Simulation summary

When Ga2AlP3 in Cm (at 2 GPa) is calculated with DFT-r2SCAN, the distance from P to its farthest first-shell neighbor is 2.359 Å and the (V − V0)/V0 is -2.122 %. We ran DFT-HSE06 on TiFe2In in P4/mmm (spins up-down-up-down) and found that its total magnetic moment per atom is 0.00 μB per atom.